First-principles data

## Pt2CuGe (Cmmm)
r²SCAN results
bulk modulus: 198 GPa

## monoclinic Sr<sub>4</sub>As<sub>2</sub>ClBr (P2/m)
PET-MAD-S 1.6 (machine-learned potential) results
remark: without LO-TO splitting
top optical phonon: 181 cm⁻¹

## cubic Cu<sub>2</sub>S (Pn-3m)
PET-MAD-S 1.6 (machine-learned potential) results
remark: without LO-TO splitting
top optical phonon: 426 cm⁻¹

## tetragonal AlZr<sub>2</sub>Ti (P4/mmm)
PET-MAD-S 1.6 (machine-learned potential) results
lowest optical phonon at the zone centre (negative if imaginary): 118.8 cm⁻¹

## tetragonal NiNbAl<sub>2</sub> (P4/mmm)
r²SCAN results
elastic Debye temperature: 530.5 K

## trigonal Ta<sub>4</sub>Mo<sub>5</sub> (P-3m1)
HISS results
density of states within about 0.2 eV of the Fermi level: 0.528 states/eV per atom

## monoclinic Be<sub>2</sub>Si<sub>2</sub>PSb<sub>3</sub> (C2), constrained to the Be<sub>2</sub>Si<sub>2</sub>PAs<sub>3</sub> lattice
HSE12s results
calculated band gap: 0.61 eV

## rhombohedral Cd<sub>2</sub>HgBe<sub>2</sub>Se<sub>5</sub> (R3m)
HSE06 results
energy of formation: -0.61 eV per atom

## monoclinic Si<sub>2</sub>STe<sub>2</sub>Se (Cm)
PET-OMAD-S+D3(BJ) (machine-learned potential) results
volume: 26.6 Å³ per atom

## hexagonal Co<sub>3</sub>N (P6<sub>3</sub>22)
OFR2 results
density of states within about 0.2 eV of the Fermi level: 1.108 states/eV per atom
spin polarisation near the Fermi level: -47.68 %
largest spin moment on one atom: 0.957 μB

## monoclinic PS (C2/c), at a pressure of 4 GPa
HLE16 results
calculated band gap: 2.06 eV

## ZrAuGe2 (P4/nmm)
PBEsol results
lattice constant a: 3.897 Å
lattice constant c: 9.304 Å
density: 10.19 g/cm³
mean distance to the nearest neighbour: 2.766 Å

## KTlLi3I5 (Cm)
r²SCAN results
mean electron mass: 1.65 electron masses

## orthorhombic La<sub>2</sub>InSn<sub>3</sub>Al<sub>4</sub> (Amm2)
r²SCAN results
remark: doubtful: it relaxed to a cell whose proportions differ from the given one's by over 8%
energy of formation: -0.27 eV per atom

## tetragonal LaPdZnSi<sub>2</sub> (I-4m2)
optB88-vdW results
volume: 18.7 Å³ per atom

## SeTe2 (P1), -1% biaxial strain in the (001) plane
r²SCAN+D3(BJ) results
volume: 31.0 Å³ per atom